Computed values

HSE12 gives the (100) face of CuIrS$_2$ [P2$_1$/m, No. 11] (11.8-Å-thick slab) a calculated band gap of 2.1 eV.
HSE06 predicts that the (010) face of Ba$_3$WO$_6$ (tribarium tungstate) [C2/m, No. 12] (12.1-Å-thick slab) has a calculated band gap of 3.8 eV.
MS1 predicts that the (110) face of SiSn [P4$_3$22, No. 95] (hydrogen-terminated film, 8.5 Å thick) has a calculated band gap of 1.3 eV.
PBEsol gives Zn$_2$TiSnO$_6$ [R3, No. 146] a calculated band gap of 2.7 eV.
r2SCAN+D4 gives Bi$_2$O$_2$Se (bismuth oxyselenide) [C2/c, No. 15] a calculated band gap of 1.4 eV.
PBEsol gives the (10-11) surface of Mn2Te3 [P63/mcm] (8.1 Å film) a calculated band gap of 0.0 eV.
HSE06 predicts that a (100) film of Ba2CdB2O6 (about 8 Å thick) has a calculated band gap of 4.1 eV.
HSE06 gives the (10$\bar{1}$0) face of Au$_7$Cu$_2$ [P$\bar{6}$2m, No. 189] (13.3-Å-thick slab) a calculated band gap of 0.0 eV.
HSE06 predicts that the (11$\bar{2}$0) face of Ga$_2$BP$_3$ [P3m1, No. 156] (7.3-Å-thick slab) has a calculated band gap of 1.6 eV.
CAM-B3LYP predicts that Zr$_3$S$_5$Te [R3, No. 146] has a calculated band gap of 4.0 eV.
r²SCAN predicts that a thin film exposing the (110) face of TaCuZn$_2$ (~8 Å thick, outermost Cu replaced by Ni) has a calculated band gap of 0.0 eV.
HSE06 gives the (010) face of Ga$_5$PSb$_4$ [Imm2, No. 44] (10.6-Å-thick slab) a calculated band gap of 1.1 eV.